DFT results

According to r²SCAN+rVV10 with HSE06 band edges, a rhombohedral NdAlO3(0001)/trigonal SrSb2O6(11-20) heterostructure (remark: 4f levels left out) has a valence offset (film less substrate) of 0.86 eV and a conduction offset (film less substrate) of 1.68 eV. At the r²SCAN+rVV10 with HSE06 band edges level, the rhombohedral Bi(01-12)/zircon-type ZrSiO4(110) interface (remark: this method failed a lab check: a barrier's change between two metals on one substrate) shows an electron barrier of 1.35 eV and a hole barrier of 5.14 eV. At the r²SCAN+rVV10 level, bilayer SiH (remark: this method failed a lab check: normal stiffness) shows a normal stiffness of 22.6 GPa/nm. At the r²SCAN+rVV10 level, tetragonal CdGeAs2(100) on tetragonal ZnSnAs2(100), fit 3 shows a shortest distance across of 2.44 Å. According to r²SCAN+rVV10, tetragonal LaOF(001) on fcc Pd(100) (remark: this method missed its lab check) has a static permittivity of the film's bulk crystal along the normal of 10.7 and an electronic permittivity of the film's bulk crystal along the normal of 3.15. At the r²SCAN level, B in place of Si at the interface of TiSi(111) on Si(001) (1.12×10¹⁴ per cm²) (remark: an idealized interface; this method failed its lab check) shows an electron barrier of 0.42 eV and a hole barrier of 0.36 eV. At the r²SCAN+rVV10 with HSE06 band edges level, a cubic SrTe(100)/rhombohedral AlF3(10-14) heterostructure shows a valence offset (film less substrate) of 7.32 eV and a conduction offset (film less substrate) of -1.23 eV. According to r²SCAN+rVV10, bilayer ZrI2 (remark: this method failed a lab check: normal stiffness) has a normal stiffness of 41.0 GPa/nm. According to r²SCAN+rVV10 with HSE06 band edges, monolayer HfSe2 supported on Pd(110) (remark: this method failed a lab check: a barrier's change between two contacts, against spectra) has an electron barrier of 0.403 eV and a hole barrier of 0.733 eV. According to r²SCAN+rVV10, orthorhombic YAlO3(100) on cubic RuAl(110) (remark: this method missed its lab check) has a static permittivity of the film's bulk crystal along the normal of 16.0 and an electronic permittivity of the film's bulk crystal along the normal of 3.89. According to r²SCAN, crystalline Mo3ZrC4 on a-Al2O3, with 7 O/nm² at the interface (remark: a learned potential made the glass; this method failed its lab check) has an effective work function of 4.709 eV. According to r²SCAN with HSE06 band edges, TaN on c-BN(001) (remark: this method failed its lab check) has an electron barrier of 3.84 eV and a hole barrier of 1.94 eV. At the HSE06 + SOC level, the In0.4375Al0.4375Ga0.125Sb/Ga0.75Al0.25Sb heterojunction, coherently strained to (001)-oriented In0.1875Al0.8125Sb shows an electron barrier from the first layer into the second of -0.210 eV, a hole barrier from the first layer into the second of -0.093 eV, a theoretical first layer's gap of 0.940 eV and a theoretical second layer's gap of 0.637 eV. According to r²SCAN+rVV10 with HSE06 band edges, monolayer MoSe2 supported on W(111) (remark: this method failed a lab check: a barrier's change between two contacts, against spectra) has an electron barrier of 0.734 eV and a hole barrier of 1.071 eV. At the r²SCAN with HSE06 band edges level, TiAl on Si(111) (remark: this method failed its lab check) shows an electron barrier of 0.62 eV and a hole barrier of 0.50 eV. At the r²SCAN+rVV10 level, SiC(110) [F-43m] on cubic CsAu(110) shows a work of separation of 1.09 J/m², a shortest distance across of 2.41 Å and an interface dipole of 2.82 eV. At the r²SCAN with HSE06 band edges level, the interface between α-FeSi2 and AlGaN2(10-10) (remark: this method failed its lab check) shows an electron barrier of 1.72 eV and a hole barrier of 2.46 eV. According to r²SCAN+rVV10, orthorhombic Na3AgO2(110) on cubic CdS(110) has a work of separation of 0.94 J/m², a shortest distance across of 2.12 Å and an interface dipole of -2.46 eV. According to r²SCAN with HSE06 band edges, Sc3CoC4 on 6H-SiC(000-1) (remark: this method failed its lab check) has an electron barrier of 0.83 eV and a hole barrier of 2.08 eV. At the r²SCAN+rVV10 with HSE06 band edges level, Pm-3m HfIr3(111) on P63/mmc InGaO3(0001) (remark: this method failed a lab check: a barrier's change between two metals on one substrate) shows an electron barrier of 0.70 eV and a hole barrier of 2.59 eV. At the r²SCAN with HSE06 band edges level, crystalline NbTa on a-ZrO2 (remark: a learned potential made the glass; doubtful) shows a hole barrier of 4.08 eV. According to r²SCAN, Cu as an interstitial at the interface of SiO2 on Si(001), abrupt model (0.84×10¹⁴ per cm²) (remark: a nearly equal site gives another shift; an idealized interface; this method failed its lab check) has a segregation energy (from the interior of Si) of 0.09 eV. According to r²SCAN+rVV10, orthorhombic Ba3P4(010) on rhombohedral SmSI(0001) has a work of separation of 0.26 J/m², a shortest distance across of 3.60 Å and an interface dipole of -0.88 eV. According to r²SCAN+rVV10 with HSE06 band edges, a double perovskite Ca3WO6(10-1)/tetragonal AlInP2(100) [zincblende (110)] heterostructure has a valence offset (film less substrate) of -3.02 eV and a conduction offset (film less substrate) of -0.59 eV.